Simulation summary

Al5P4As (space group I-4m2)
functional: DFT-PBEsol
static dielectric constant ε0: 11

Mg5ZnTe6 (space group P31m)
functional: DFT-PBEsol
static dielectric constant ε0: 8

trigonal C4 Hf1 Si1 Ti2 (space group P3m1), -0.8% (0001) biaxial strain
functional: DFT-PBEsol
remark: doubtful
static dielectric constant ε0: 27

LiSc2BiO6 (space group R3)
functional: DFT-r2SCAN
static dielectric constant ε0: 16